[ωB97M-V/SMD//B3LYP-D4] the aqueous cleavage of the Ge-Ge bond of Ge(OH)2F-GeH3 (a cluster model of germanium) by HF2⁻, 3 further explicit waters, etchant at 1 mol/L, associative path (remark: this method missed its lab check; in ωB97M-V/SMD it lies below a neighboring minimum, so is no barrier from that side): TS4 Gibbs energy ΔG referenced to the separate reactants at 25 °C (transfer of hydrogen) = 114.8 kJ mol⁻¹
[r2SCAN] Mo (Im-3m), cleavage fracture on a (100) plane decorated with Li_Mo substitutional defects, lithium sheet concentration 2.52/nm², equivalent to 1 in every 4 primitive planar cells, neutral supercell, split at an interlayer distance of 1.58 Å (remark: r2SCAN probably overstates the clean faces' magnetism): cleavage stress σ at an opening of 2.2 Å (unrelaxed) = 10.5 GPa
[r2SCAN] amorphous indium-zinc oxide (1:3 In:Zn), O atom (bonded to 4 Zn; 3.06 Å from the defect) at interstitial H (charge -1; as H on metal; nearest metals Zn at 1.6 Å, Zn at 1.7 Å, Zn at 2.7 Å, In at 2.9 Å and Zn at 3.2 Å) (remark: such values missed their lab check; a learned potential made the glass; usually not the lowest form at this charge; includes a lasting rearrangement of the glass; the sign means little, as η is near 1): C_Q(¹⁷O) = 1.27 MHz, asymmetry parameter of the nuclear quadrupole interaction = 0.90
[HSE06] magnesium on hafnium's site in a stack of monoclinic HfO2(010) sandwiched between Mo(110) electrodes, 2.8 Å from the outermost electrode layer at interface 1, site with 1 Mo + 5 O nearest neighbours, areal density 9.4×10¹³ cm⁻² (remark: one site in one model; includes another atom's leaving its site; a hybrid's energy for a metal is a doubtful reference; not checked against measurements): ΔHf at the metal electrode's Fermi level, hcp Mg and hcp Hf references = 1.17 eV
[r²SCAN+rVV10//rev-vdW-DF2] SiH2I2(a) → SiHI2(a) + H(a) on Si-terminated t-MoSi2(112) predosed to a coverage of 6.5 Br atoms/nm², lateral cell area: 1.24 nm² (remark: the same calculation in rev-vdW-DF2 missed its lab check on clean surfaces' barriers; the layer has a lower arrangement that the search missed; the surface itself rearranges; the layer rearranges into a higher form than its reference, and a lower one may exist; it binds differently on the clean surface): ΔΔE_TS (covered − clean, each vs. gas phase) = 1.37 eV
[PBEsol ΔSCF on r²SCAN+rVV10 geometries] a-SiO2 (4.1 F/nm²), F atom (in CF2; bonded to C; one of 2 alike) of reacted CF2 (inserted into a surface Si-O bond), adsorbate coverage of 0.69 per nm² (remark: its lab check passed, but had no case like this; one small patch, and a learned potential made the glass; the surface is metastable, as it has a lower form; other products may be lower): F 1s BE (vs. E_vac of the adsorbate-free surface, one-point calibration to experiment) = 692.82 eV
[PBE0-D3(BJ) on r²SCAN+rVV10 geometries] a-LaAlO3, reaction La-O + H2 → La-H + H-O of one molecule with one La-O bond, for cleavage of one typical La–O bond of length 2.68 Å, La center bound to 6 O, departing O bound to 1 Al and 3 La, angles at O of 92°, 100° and 141° to the bond (remark: barely checked against measurements; a learned potential made the glass; other bonds change too; probably about 0.2 eV too low, to judge by coupled cluster on molecules; the search is unsure in glasses with a metal; the attacked bond doesn't fully break): ΔE‡ (relative to the separated gas molecule and glass) = 1.80 eV, activation energy relative to the molecule's lowest-energy state next to the bond = 0.95 eV
[HSE06-D3(BJ) on r²SCAN+rVV10 geometries] one Se atom on suspended 1H-WS2 monolayer with a closest-spaced top–bottom pair of S vacancies (remark: r2SCAN+rVV10 missed the one such barrier measured; bonds of the sheet break open; partly strain, at r2SCAN+rVV10's lattice constant): saddle-point energy for passage through the sheet relative to the isolated atom = -1.46 eV, energy at the highest point of the path through the sheet, relative to an adatom on the pristine sheet = 0.00 eV